calcium silicon nitride in I-42d; r2SCAN; ε∞ (r2SCAN): 4.64
CZGSe in I-4; r2SCAN; ε∞ (r2SCAN): 11.86
GaSiAsSe in P-6m2; r2SCAN; ε∞ (r2SCAN): 8.73
Ag2GeS3 in Cmc21; r2SCAN; ε∞ (r2SCAN): 7.19
Rb2TaSbO6 in Fm-3m; r2SCAN; ε∞ (r2SCAN): 4.46